Computed values

compound, symmetry, case, theory, remark, specific surface energy [J m⁻²]
BaGdO3(10-14) surface, R-3c, -, r2SCAN+rVV10, -, 0.81
double perovskite Ca3WO6(10-2) surface, -, -, DFT-r2SCAN, perhaps lowered by a distortion, 1.14
triclinic Ag2Mo2O7(1-12) surface, -, -, DFT-r2SCAN, -, 0.39
ScZr2In(001) surface, P4/mmm, -, r2SCAN+rVV10, -, 1.73
Cu7Au, Fm-3m, (110) surface, DFT-r2SCAN, -, 1.64
Zr5CuSb3(11-20) surface, P63/mcm, -, r2SCAN+rVV10, -, 1.73
Cu2VO3(AsO4), P-1, (001) facet, r2SCAN+U+rVV10, -, 0.82
Ni2SnP(301) surface, Pnma, ISPIN = 1, DFT-r2SCAN, -, 1.17
AlTaO4, Pbcn, (010) surface, DFT-r2SCAN, -, 1.40
MnMoN2, Pbcm, (012) surface, DFT-r2SCAN, -, 2.24
Nd8Cr7RhO24(1-10) surface, P-1, -, r2SCAN+U, -, 1.71
BaPdSn3(103) surface, I4mm, -, DFT-r2SCAN, -, 0.68
Li2BaAs(001) surface, P4/nmm, -, r2SCAN+rVV10, -, 0.43
Al11O15N(1-10) surface, P1, -, DFT-r2SCAN, may be polar, 1.72
Sc3Ga5O12(100) surface, Cm, -, DFT-r2SCAN, -, 0.68
HfRhSn(11-21) surface, P-62m, -, DFT-r2SCAN, -, 1.32
RbPdCd3(11-20) surface, R-3m, -, r2SCAN+rVV10, perhaps lowered by a distortion, 0.65
Cu2ZnSiSeS3(110) surface, Pc, -, DFT-r2SCAN, -, 0.37
Ag2GaBS4, I-4, (101) surface, DFT-r2SCAN, -, 0.36
DyMnOs(001) surface, Cmcm, -, DFT-r2SCAN, -, 1.76
Y2IrGa8(100) surface, P4/mmm, -, DFT-r2SCAN, -, 1.04
BaLaGaO4(120) surface, P212121, -, DFT-r2SCAN, -, 1.01
Sc2InS4, C2/m, (201) surface, DFT-r2SCAN, -, 0.46
Cs2AgNbTe4(011) surface, Fddd, -, r2SCAN+rVV10, -, 0.20